DFT results

GGA-PBEsol run on As3Sb (space group Pm), +1.6% uniaxial strain along [001] finished: lattice parameter a = 4.152 Å, b = 3.922 Å, unit cell dimension c = 5.830 Å, mass per unit volume = 6.088 g/cm³, mean nearest-neighbour distance = 2.582 Å, minimum first-shell distance around Sb = 2.718 Å
GGA-PBE run on cubic MgTaO3 (space group Pm-3m) finished: lowest optical-branch frequency at the BZ center (negative for an imaginary mode) = -175.9 cm^-1
PBE+D3(BJ) run on tetragonal PbSi4C5 (space group I-4) finished: average volume per atom = 11.5 Å³/atom
PET-OMat-S+D3(BJ) (machine-learned potential) run on tetragonal Rb2PbSnBr6 (space group P4/mmm) finished: average volume per atom = 40.1 Å³/atom
HSEsol run on TiSnS4, sheet finished: EA = 6.27 eV
GGA-PBEsol run on tetragonal TiWO5 (space group I4mm) finished: average volume per atom = 17.2 Å³/atom
GGA-PBE run on trigonal Ga2BAl3N6 (space group P31m) finished: computed minimum vertical band gap = 3.425 eV
SevenNet-l3i5 (machine-learned potential) run on trigonal RbCsGeF6 (space group P3m1) finished: formation energy from the elements = -2.80 eV per atom